Computed values

According to hybrid DFT (HSE06), Nd2GeO5 (space group P21/c) (remark: 4f levels left out) has a theoretical band gap of 5.69 eV.

According to DFT (r2SCAN), the (11-20) surface of Ba12CaAu7 (space group R-3) has a surface energy of 0.38 J/m2.

At the hybrid DFT (HSE06) level, RbMgBO3 (space group P213) shows a theoretical band gap of 6.19 eV.

At the DFT (r2SCAN) level, DyTiGe (space group P4/nmm, #129) (remark: 4f moments left out) shows a net moment of 0.16 μB/atom.

At the r2SCAN+rVV10 level, Hg₈Zn₃RuTe₁₂ (space group P1, #1) shows a shear modulus of 12 GPa and a Young's modulus of 32 GPa.

According to r2SCAN+rVV10, a (010) slab of β-NaFeO2-type LiInS₂ has a semilocal electron affinity of 3.96 eV and a semilocal ionisation energy of 6.71 eV.

At the DFT (r2SCAN) level, Pd₁₃Te₂ (space group P-1, #2) shows a theoretical band gap of 0.00 eV.

At the DFT (r2SCAN) level, La₂PdCu₅ (space group Cmcm, #63) shows a shear modulus of 21 GPa and a Young's modulus of 59 GPa.

According to DFT (r2SCAN), Ag₂MgSiS₄ (space group I-42m, #121) has a density-of-states mass of the electrons of 0.26 mₑ, a density-of-states mass of the holes of 3.10 mₑ, an electrons' least distance to the next band, among the states near their edge of 1.29 eV, an electron mass in the lightest direction of 0.26 mₑ, an electron mass in the heaviest direction of 0.29 mₑ and a distance from the electrons' edge to the other spin's of 0.00 eV.

At the DFT (r2SCAN) level, cubic perovskite SrNbO₃ (space group Pm-3m, #221) shows a bulk modulus of 190 GPa.

At the DFT (r2SCAN) level, YNi4Zn8 (space group I4/mmm) shows an energy of formation of -0.31 eV/atom.

At the DFT (r2SCAN) level, RbCaVO₄ (space group P2₁/m, #11) shows a density of 3.26 g/cm³, an energy above competing phases of 12 meV/atom and a cohesive energy of 5.49 eV/atom.

At the DFT (r2SCAN) level, a (112) slab of Hf₃SnO₈ (space group P-1, #2) shows a surface energy of 1.32 J/m2.

According to DFT (r2SCAN), CeRuSn (space group C2/m, #12) has a density of 8.71 g/cm³, an energy above competing phases of -143 meV/atom, a cohesive energy of 5.21 eV/atom and a states at Fermi level of 0.60 per eV per atom.

At the DFT (r2SCAN) level, a (103) slab of SrAu₂Se₂ (space group I4₁/amd, #141) shows a surface energy of 0.38 J/m2.

According to DFT (r2SCAN), a (60-1) slab of Ag₄Al₇ (space group C2/m, #12) has a surface energy of 0.91 J/m2.

According to DFT (r2SCAN), BaAl₄ (space group I4/mmm, #139) has an energy of formation of -0.28 eV/atom. Measurements on BaAl4 (I4/mmm) find a formation enthalpy of -28 kcal/mol (298 K).

At the DFT (r2SCAN) level, Ni₇Cu₃ (space group C2/m, #12) shows a shear modulus of 86 GPa and a Young's modulus of 227 GPa.

According to DFT (r2SCAN), Sc₃GeN₂ (space group P6₃/mmc, #194) has a bulk modulus of 150 GPa.

According to r2SCAN+rVV10, K₂PbCr₂O₈ (space group R-3m, #166) has a mean electron mass of 1.99 m_e.

At the hybrid DFT (HSE06) level, CuSbTe (space group Pnma) shows a theoretical least direct gap of 0.46 eV and a theoretical band gap with spin-orbit coupling of 0.11 eV.

At the hybrid DFT (HSE06) level, SrZnCl₄ (space group I4₁/a, #88) shows a theoretical least direct gap of 5.89 eV, a theoretical band gap with spin-orbit coupling of 5.86 eV, a density of 3.16 g/cm³ and an energy above competing phases of 8 meV/atom.

According to DFT (r2SCAN), Bi₈CoSi₇O₂₈ (space group P1, #1) has an energy of formation of -2.10 eV/atom.

At the DFT (r2SCAN) level, the (01-12) surface of PbZnIn2O6 (space group R3) shows a surface energy of 1.20 J/m2.

According to DFT (r2SCAN), the (10-12) surface of Lu4SnN3 (space group P63/mmc) has a work function of 3.05 eV.

According to DFT (r2SCAN), Zr₆₃Zn (space group Im-3m, #229) (remark: the magnetic order is undecided) has a net moment of 0.02 μB/atom.

At the r2SCAN+rVV10 level, Lu₅NiPb₃ (space group P6₃/mcm, #193) shows a net moment of 0.00 μB/atom.

At the r2SCAN+rVV10 level, a (10-1) slab of Ba₂Sb₃ (space group P2₁/c, #14) shows a surface energy of 0.52 J/m2.

At the hybrid DFT (HSE06) level, CuZn3InS5 (space group P1) shows a theoretical least direct gap of 2.15 eV and a theoretical band gap with spin-orbit coupling of 2.14 eV.

According to DFT (r2SCAN), a (100) slab of U₃Ge (space group Pm-3m, #221) has a surface energy of 1.55 J/m2.

At the DFT (r2SCAN) level, a (100) slab of Lu₂S₃ (space group Fddd, #70) shows an ionization energy of 5.62 eV.

According to r2SCAN+rVV10, a (103) slab of Ta₃Nb₂ (space group I4/mmm, #139) has a surface energy of 2.86 J/m2.